Relaxed structures from a DFT study of these cases:
- interstitial Cl in OsSi (Pm-3m)
- Cl on Si's site in OsSi (Pm-3m)
- off-center Cl on Os's site in OsSi (Pm-3m)

They can include metastable forms and reference structures, such as a clean host or a free molecule. Learned potentials proposed many of the starting structures, and made any amorphous part.

A periodic cell (ClOs107Si108), relaxed in r2SCAN:
216
Lattice="8.8081 8.8081 8.8081 -8.8081 8.8081 -8.8081 -8.8081 8.8081 8.8081" pbc="T T T"
Cl -7.848 9.769 -7.34
Os -4.406 4.405 -4.404
Os -4.409 7.336 -4.398
Os -10.281 13.207 -4.398
Os -4.416 13.2 -4.411
Os -7.309 10.307 -4.347
Si -8.802 8.814 -2.904
Si -5.868 8.812 -2.922
Si -8.805 11.748 -2.922
Si -5.865 11.752 -2.932
Os -4.404 4.402 -1.468
Os -1.472 4.399 -1.474
Os -7.339 7.339 -1.467
Os -4.403 7.338 -1.466
Os -1.469 7.336 -1.469
Os -10.277 10.277 -1.467
Os -4.4 10.275 -1.46
Os -13.214 13.213 -1.468
Os -10.278 13.213 -1.466
Os -7.341 13.216 -1.46
Os -4.408 13.208 -1.466
Os -1.472 13.203 -1.472
Os -1.503 16.113 -1.497
Os -7.337 10.279 -1.44
Si -2.934 2.942 0.002
Si -5.871 5.872 0.002
Si -2.935 5.875 0.005
Si -8.808 8.809 0.004
Si -5.87 8.809 0.004
Si -2.933 8.809 0.001
Si -11.744 11.746 0.002
Si -8.807 11.747 0.004
Si -5.871 11.745 0.006
Si -2.933 11.741 0
Si 0.002 11.743 0.001
Si -14.675 14.682 0.002
Si -11.742 14.682 0.005
Si -8.807 14.684 0.001
Si -5.875 14.683 0
Si -2.944 14.672 -0.004
Si -0.002 14.665 -0.002
Os -1.474 4.417 1.468
Os 1.468 4.395 1.468
Os -7.336 7.339 1.468
Os -4.4 7.341 1.468
Os -1.464 7.35 1.468
Os -10.278 10.281 1.468
Os -7.343 10.273 1.468
Os -4.403 10.276 1.468
Os -1.467 10.282 1.468
Os 1.465 10.268 1.468
Os -10.275 13.216 1.468
Os -7.34 13.213 1.468
Os -4.405 13.212 1.468
Os -1.469 13.216 1.468
Os -13.199 16.143 1.468
Os -7.334 16.149 1.468
Os -4.401 16.147 1.468
Os -1.468 16.148 1.468
Os -10.266 16.152 1.468
Os -7.348 19.082 1.468
Si -2.934 2.942 2.934
Si 2.869 2.869 2.869
Si -5.871 5.872 2.934
Si -2.935 5.875 2.931
Si 0.001 5.883 2.937
Si 2.939 5.865 2.938
Si -8.808 8.809 2.932
Si -5.87 8.809 2.932
Si -2.933 8.809 2.935
Si 0.004 8.809 2.936
Si 2.935 8.809 2.934
Si -11.744 11.746 2.934
Si -8.807 11.747 2.932
Si -5.871 11.745 2.93
Si -2.933 11.741 2.936
Si 0.002 11.743 2.935
Si 2.938 11.741 2.938
Si -14.675 14.682 2.934
Si -11.742 14.682 2.931
Si -8.807 14.684 2.935
Si -5.875 14.683 2.936
Si -2.944 14.672 2.94
Si -0.002 14.665 2.938
Si -11.734 17.618 2.937
Si -8.807 17.62 2.936
Si -5.873 17.619 2.935
Si -2.951 17.615 2.938
Si 0.015 3.014 2.997
Si -14.602 17.631 2.997
Si -0.1 17.516 3.114
Os -4.404 4.402 4.404
Os 1.467 4.431 4.425
Os -7.339 7.339 4.403
Os -4.403 7.338 4.402
Os -1.469 7.336 4.405
Os 4.401 7.34 4.4
Os 1.468 7.353 4.405
Os -10.277 10.277 4.403
Os -7.337 10.279 4.376
Os -4.4 10.275 4.396
Os -1.463 10.27 4.403
Os 1.472 10.284 4.404
Os -10.278 13.213 4.402
Os -7.341 13.216 4.396
Os -4.408 13.208 4.402
Os -1.472 13.203 4.408
Os 1.466 13.216 4.405
Os -10.281 16.148 4.405
Os -4.413 16.144 4.408
Os -1.503 16.113 4.433
Os 1.456 16.149 4.405
Os -7.346 16.153 4.403
Os -13.185 19.083 4.425
Os -10.263 19.084 4.405
Os -7.332 19.088 4.404
Os -4.4 19.082 4.405
Os -1.467 19.072 4.405
Si -8.802 8.814 5.84
Si -2.933 5.875 5.872
Si 0.007 5.877 5.874
Si 2.936 5.879 5.876
Si -5.868 8.812 5.858
Si -2.932 8.815 5.87
Si 0.002 8.81 5.872
Si 2.935 8.81 5.872
Si -8.805 11.748 5.858
Si -2.929 11.744 5.868
Si 0.001 11.743 5.873
Si 2.936 11.744 5.872
Si -5.865 11.752 5.868
Si -11.742 14.683 5.872
Si -8.801 14.685 5.87
Si -5.872 14.687 5.868
Si -2.962 14.655 5.901
Si 0.003 14.675 5.88
Si 2.941 14.672 5.882
Si -11.74 17.624 5.874
Si -8.806 17.618 5.872
Si -5.873 17.618 5.873
Si -2.941 17.62 5.88
Si -11.737 20.552 5.876
Si -8.807 20.551 5.872
Si -5.872 20.552 5.872
Si -2.944 20.558 5.882
Os -4.409 7.336 7.334
Os -1.472 7.34 7.339
Os 1.462 7.345 7.341
Os 4.395 7.336 7.336
Os -7.309 10.307 7.283
Os -4.377 10.275 7.32
Os -1.455 10.276 7.34
Os 1.476 10.28 7.34
Os 4.408 10.274 7.339
Os -7.342 13.239 7.32
Os -4.416 13.2 7.347
Os -1.469 13.209 7.344
Os 1.467 13.213 7.342
Os -4.407 16.148 7.344
Os -1.472 16.144 7.346
Os -7.34 16.161 7.34
Os -10.271 19.078 7.341
Os -7.337 19.092 7.34
Os -4.403 19.084 7.342
Os -7.342 22.024 7.339
Si -5.794 8.823 8.747
Si -8.793 11.822 8.747
Si -2.926 8.81 8.807
Si 0.001 8.812 8.809
Si 2.935 8.811 8.809
Si 5.857 8.807 8.806
Si -2.943 11.747 8.807
Si 0.001 11.743 8.81
Si 2.933 11.746 8.806
Si -8.807 14.691 8.807
Si -5.869 14.673 8.807
Si -2.942 14.674 8.816
Si -0.002 14.68 8.812
Si -8.805 17.618 8.809
Si -5.873 17.617 8.81
Si -2.936 17.614 8.812
Si -5.87 20.55 8.806
Si -5.94 11.677 8.875
Os -4.413 10.276 10.276
Os -1.471 10.281 10.276
Os 4.382 10.283 10.276
Os 7.262 10.311 10.276
Os -4.399 13.217 10.276
Os -1.465 13.214 10.276
Os 1.47 13.212 10.276
Os 4.402 13.211 10.276
Os -7.335 16.145 10.276
Os -4.403 16.152 10.276
Os -1.465 16.152 10.276
Os -4.405 19.086 10.276
Os -7.334 21.998 10.276
Os -4.406 22.018 10.276
Os -7.305 24.879 10.276
Si -2.943 11.747 11.746
Si 0.001 11.743 11.742
Si 2.933 11.746 11.746
Si -2.942 14.674 11.736
Si -0.002 14.68 11.741
Si -2.936 17.614 11.741
Os -1.469 13.209 13.208
Os 1.467 13.213 13.21
Os -1.472 16.144 13.207
Os -4.403 19.084 13.21
Si -2.962 14.655 14.651
Si 0.003 14.675 14.673
Si 2.941 14.672 14.67
Si -2.941 17.62 14.673
Si -2.944 20.558 14.67
Os 1.456 16.149 16.147
Os -1.467 19.072 16.147
Si -0.1 17.516 17.438
